Computed values

With DD-PBE0, we obtain for H at an interstitial site in amorphous Sn-Zn oxide (Sn:Zn = 1:1 at. ratio) (155-atom supercell, sample 3, EF at the CBM, referenced to ½H₂) (remark: a learned potential made the glass; not checked against measurements) an E_form (q = +1, most stable site) of -0.79 eV and a most-stable-site formation energy (charge -1, only hydridic H counted at -1) of 0.72 eV.
With HISS, we obtain for H at an interstitial site in amorphous In-Ge oxide (In:Ge = 5:1 at. ratio) (mean over samples, EF = Ec, versus ½H₂) (remark: a learned potential made the glass; not checked against measurements) an E_form (q = +1, most stable site) of -1.10 eV and a most-stable-site formation energy (charge -1, only hydridic H counted at -1) of 0.58 eV.